Calculated properties

Crystal  Symmetry  Case  Method  Remark  Result
gas-phase ligand-exchange intermediate (reactants MoO2F2 + BH3, products MoH(O)2F + BH2F)  -  singlet spin state, old bonds retained alongside the new  PW6B95-D3(BJ)//ωB97X-D3(BJ)  not checked against measurements  enthalpy relative to the separated reactants at 298 K -66.3 kJ/mol
gaseous SiFBr  -  name: bromofluorosilylene  ωB97X-D3(BJ)  -  r(Si-F) 1.606 Å; r(Si-Br) 2.242 Å; Br–Si–F angle 100 °
gas-phase reaction cyclo[C(CH3)(SiH3)CHCHCHCH] → MeCp + SiH3  -  -  optB88-vdW//PBE0-D3(BJ)  -  reaction enthalpy ΔrH at T = 298 K 257.4 kJ/mol
gas-phase reaction e + TaF4(OH) → TaF3(OH) + F⁺ + 2e  -  -  B2GP-PLYP-D3(BJ)//ωB97X-D3(BJ)  not checked against measurements  thermodynamic threshold (T = 0 K) 23.42 eV
α-quartz silica  -  O_i-As_Si associate, charge 0, spin 1/2, about C1 symmetry, nucleus: Si with 4 O at 1.60 to 1.61 Å, 3.57 Å from the atom with the most spin  HSE06  the isotropic part lacks core polarization  ²⁹Si isotropic hyperfine coupling constant 2.16 MHz; ²⁹Si anisotropic HFCC A_aniso (A∥ = A_iso + 2A_aniso) -0.28 MHz
an O vacancy with added 2 H near the interface of amorphous Al2O3 on amorphous InGaZnO4  -  0.7 Å into the amorphous InGaZnO4 from interface 2  HISS  one site in one model; a metastable level in HSE06; the same calculation in HSE06 missed its lab check  +1/0 CTL referenced to the VBM of amorphous InGaZnO4 1.85 eV
amorphous 3:1:1 indium-gallium-zinc oxide  -  O atom (bonded to 4 In; to 3 In without the defect; 3.36 Å from the defect) at interstitial H (charge -1; as a hydroxyl; nearest metals In at 2.7 Å, In at 2.8 Å, In at 2.9 Å, Ga at 2.9 Å and Zn at 3.1 Å)  r2SCAN  not checked against measurements; a learned potential made the glass; it may ionize in a larger cell; metals trap two of the electrons, and in HSE06 such forms are almost never as stable as charge +1; includes a lasting rearrangement of the glass; without the cell's charged background, about 0.2 eV higher per unit of positive charge; with the core hole its sign may differ  O 1s binding energy shift in the initial-state approximation, relative to the O mean in the pristine film 0.51 eV; O 1s binding energy shift without final-state effects, relative to the same atom in the absence of the defect 1.00 eV
OH/H-terminated Ge(100)-(2×1) (one of each per dimer, all OH on the same side of the dimer row)  -  band of the torsion of OH bonded to Ge (the higher in wavenumber of 2 such; one mode per cell) at the reacting site after the step O-H* + Hf(NEtMe)4 → O-Hf(NEtMe)3* + HNEtMe, supercell cross-section 1.3 nm²  PBEsol  not checked against measurements; the product may have lower forms  infrared intensity per cell for polarization perpendicular to the surface 0.1 km/mol
neutral Ta atom interacting with a neutral Tl atom in vacuum  -  spin-polarized (unrestricted), lowest state found  scalar-relativistic r2SCAN  -  expectation value of S² at a separation of 1 Å 2.45; expectation value of S² at a separation of 1.1 Å 6.02; expectation value of S² at a separation of 1.2 Å 6.02; expectation value of S² at a separation of 1.3 Å 6.01; expectation value of S² at a separation of 1.4 Å 6.03; expectation value of S² at a separation of 1.5 Å 6.05
3C-silicon carbide  -  V_Si-V_C associate, energetically preferred configuration in each charge state  r2SCAN  not checked against measurements  relaxation volume in charge state +1 with the Fermi level at the valence band maximum 0.4 Å³; relaxation volume of the defect with charge +1, electron chemical potential at the CBM 0.0 Å³; lowest (most negative or least positive) strain derivative of the formation energy among defect orientations, (001) biaxial tension, charge state +1, Fermi level at the valence band maximum -26 meV/%; upper bound over defect orientations of the formation energy change per unit tensile biaxial strain in the (001) plane, charge +1, Fermi level at VBM 1 meV/%; lowest slope of formation energy vs. tensile strain among defect orientations, uniaxial stress along [110], charge +1, Fermi level at the valence band maximum -36 meV/%; maximum strain derivative of the defect formation energy over orientations, uniaxial tension along [110], charge state +1, Fermi level at the VBM 37 meV/%
AlMo3  Pm-3n  random vacancies on the Mo sublattice, concentration 4% on the molybdenum sublattice, 3.1 per 100 sites overall  PBEsol  -  minimum Al–Al nearest-neighbor distance 4.04 Å; closest Al···Mo contact 2.63 Å; minimum Mo–Mo nearest-neighbor distance 2.40 Å
an O vacancy with added NH near the interface of amorphous Al2O3 on amorphous InGa3Zn2O8  -  0.3 Å into the amorphous InGa3Zn2O8 from interface 1  HSE06  one site in one model; the passivant doesn't stay bonded at the defect  total spin magnetisation in charge state +2 2 Bohr magnetons; maximum Hirshfeld spin moment on a single atom (N), charge state +2 1.57 Bohr magnetons
Al2O3 film on the Al0.25Ga0.75N(0001) substrate  -  model's only N atom bonded to three Al and one H in the Al0.25Ga0.75N in a stack  PBEsol on HSE06 geometries  atoms' shifts narrowly missed their lab check; one small model of the interface; the glass has partly ordered  initial-state N 1s binding-energy shift (relative to the mean line inside the Al0.25Ga0.75N) -0.24 eV
a Si dangling bond (backed by three O) near the interface of SiO2 on Si(001) (model 2)  -  2.6 Å into the amorphous SiO2 from interface 1, total charge 0, reaction: Si-H + HCl → Si-Cl + H2  HISS + transition-state theory with a kT/h prefactor  one path at one site in one model; not checked against measurements  log10 of the zero-point-energy-corrected forward reaction frequency in Hz (s⁻¹) at 125 °C -12.4; log10 of the zero-point-energy-corrected forward reaction frequency in Hz (s⁻¹) at 400 °C -1.8; log10 of the ZPE-corrected reverse rate constant in s⁻¹ at 125 °C -19.3; log10 of the ZPE-corrected reverse rate constant in s⁻¹ at 400 °C -5.9
diffusion of the As interstitial or interstitialcy along the Σ19 (331)[1-10] symmetric tilt grain boundary in diamond-cubic Si  -  charge 0  PBEsol  not checked against measurements  segregation energy ΔE_seg measured from the same defect in the bulk Si lattice (negative = attractive) -1.59 eV
monoclinic hafnium oxide  -  nitrogen–vacancy pair moving on the oxygen sublattice, path: the lowest for long-range travel along one line, charge -1  PBEsol  a rival form or path lies close; not checked against measurements  lowest principal value of the migration dipole tensor, P_saddle − ⟨P_ground⟩ with the ground state averaged over its orientations (positive when it dilates the lattice) -5.5 eV; second-largest eigenvalue of the migration dipole tensor P_sad − ⟨Pgs⟩, ground state averaged over its orientations, positive sign for dilation -2.6 eV; highest principal value of the activation elastic dipole tensor (saddle point minus orientation-averaged ground state, positive for expansion) 2.5 eV